AlGaBSb$_3$ in Cm, #8 / r2SCAN meta-GGA (remark: doubtful: the gap is so narrow that the bands may be inverted) / electron effective mass: 0.21 m0